Simulation summary

Li2Hg2TeO6 (C2/m); r²SCAN; mh* at 2° from [101]: 1.4 m_e; mh* at 6° from [10−1]: 6.0 m_e; b-axis hole effective mass: 14 m_e
ZnAlMoO4 (No. 63); r2SCAN+U; b-axis hole effective mass: 2.7 m_e; hole effective mass along [100]: 4.4 m_e; hole mass parallel to the c-axis: 10 m_e
C16H17ClN4OS (P-1); r2SCAN+rVV10; hole effective mass along [100]: 4.0 m_e
In3I2Cl (No. 139); r2SCAN+rVV10; in-plane (ab) hole effective mass: 0.24 m_e; hole mass parallel to the c-axis: 1.0 m_e
Mn2IrS6 (P-1); r2SCAN+rVV10; hole effective mass mh* at 6° from [100]: 0.25 m_e; mh* at 4° from [111]: 0.60 m_e; mh* at 11° from [01−1]: 26 m_e
germanium disulfide (No. 72); r2SCAN+rVV10; hole mass parallel to the c-axis: 1.9 m_e; hole effective mass along [100]: 1.9 m_e; b-axis hole effective mass: 3.1 m_e
RbB3N2H12 (P21/c); r²SCAN; b-axis hole effective mass: 7.4 m_e; hole effective mass at 14° from the normal to the bc plane: 21 m_e
SrCo6O11 (P63/mmc); r2SCAN+U; in-plane (ab) hole effective mass: 21 m_e; hole mass parallel to the c-axis: 14 m_e
K2Zn3F8 (No. 12); r²SCAN; hole mass parallel to the c-axis: 3.6 m_e; b-axis hole effective mass: 7.0 m_e
BaScO2F (No. 123); r²SCAN; in-plane (ab) hole effective mass: 1.0 m_e; hole mass parallel to the c-axis: 42 m_e
ABW-type CsCoPO4 (No. 14); r2SCAN+U; b-axis hole effective mass: 9.6 m_e
Rb3Pd2Br7 (No. 139); r2SCAN+rVV10; in-plane (ab) hole effective mass: 0.14 m_e; hole mass parallel to the c-axis: 29 m_e